Computed values

Calculations on rhombohedral MgScS2 (magnesium scandium sulfide) (No. 166) with PBEsol yield a c13 of 58.83 GPa, a c33 of 154.3 GPa, a c44 of 67.59 GPa, a ν_H of 0.239, a polycrystalline longitudinal sound velocity of 7.217 km s⁻¹ and a polycrystalline transverse sound velocity of 4.225 km s⁻¹.
With PBEsol+SOC, we obtain for monoclinic Mg2ZrCrN4 (magnesium zirconium chromium nitride) (No. 10) a net magnetic moment μ of 0.2 μ_B/atom.